Calculations on a (11-20)-oriented surface of Ti2CSb (R-3m, #166) (4.8 Å film) with HISS yield a calculated Eg of 0.0 eV. With r2SCAN meta-GGA, we obtain for tantalum tungsten gallium boride (Ta2W4GaB7) (C2, #5) an E_f of -0.2 eV atom⁻¹. With r2SCAN meta-GGA, we obtain for BaPb3SeS3 (I4/mmm, #139) a volume of 29 Å^3/atom. Calculations on neutral H in an interstitial position (H_{i}) in tin silicide (Sn2Si3) (Cm, #8) (30-atom cell) with r2SCAN meta-GGA yield an electronic density of states near the Fermi level (within about 0.4 eV) of 0.134 states/eV per atom. With r2SCAN meta-GGA, we obtain for Sc substituting for Nb (ScNb) in NbRh intermetallic (P4/mmm, #123) (1 in 16) an a of 2.872 Å, a unit-cell edge length c of 3.809 Å, an average nearest-neighbor distance at the 12-coordinate dopant site of 2.847 Å and a relative variation of the volume per atom of 0.474 %. With MN12-SX, we obtain for Cs2PoCl2Br4 (I4/mmm, #139) a calculated largest energy gap near the Fermi level of 3.629 eV and a calculated energy gap between occupied and unoccupied states of 3.629 eV. Calculations on a (10-10)-oriented surface of CdZn2S2Se (P6_3mc, #186) (10.3 Å film) with HSEsol (remark: doubtful: it includes the strain energy of another functional's geometry) yield a surface energy σ of 0.4 J m-2. With DFT (PBEsol), we obtain for a (010)-oriented surface of niobium telluride (Nb2Te3) (C2/m, #12) (7.3 Å film) a WF of 4.6 eV. Calculations on cesium lithium silver bromide (Cs2LiAgBr4) (P4mm, #99) with r2SCAN meta-GGA yield an absorption edge at α = 10 μm⁻¹ of 4.574 eV, a spectral reflectance at 589 nm of 8.641 %, a refractive index at 589 nm of 1.833, a k at 589 nm of 0.000, a refractive index at 193 nm of 2.391 and a k at 193 nm of 0.453. Calculations on a (100)-oriented surface of SrIn5 intermetallic (Cmmm, #65) (7.0 Å film) with DFT (PBEsol) yield a WF of 3.6 eV. With PBEsol+DMFT, we obtain for W3Mo (Fm-3m) a maximum long-time d-shell magnetic moment in the paramagnetic phase of 0.066 μB and a maximum instantaneous local moment of a d shell of 1.712 μB. Calculations on Ca substituting for Sr (CaSr) (9-fold site) in strontium copper oxide (Sr3Cu2O7) (I4/mmm, #139) (1 in 12) with rev-vdW-DF2 yield an electronic density of states near the Fermi level (within about 0.4 eV) of 0.531 states/eV per atom. Calculations on nickel rhodium sulfide (NiRh2S4) (I4_1/amd, #141) with HSE06 hybrid DFT yield an electronic density of states near the Fermi level (within about 0.4 eV) of 0.442 states/eV per atom. With r2SCAN+D3(BJ)-ATM, we obtain for P substituting for N (PN) (site 3 of 6) in scandium indium aluminum nitride (Sc4In3AlN8) (Pmm2, #25) (1 in 16) a calculated largest energy gap near the Fermi level of 0.410 eV and a calculated energy gap between occupied and unoccupied states of 0.410 eV. With MACE-MPA-0 (machine-learned potential), we obtain for NiAg2Cu4 intermetallic (I4mm, #107) (remark: without LO-TO splitting) a maximum zone-center phonon frequency (no LO-TO splitting) of 224 cm-1. Calculations on a (100)-oriented surface of francium magnesium fluoride (Fr2MgF4) (I4/mmm, #139) (8.4 Å film) with HISS yield an electron affinity (EA) of 1.0 eV.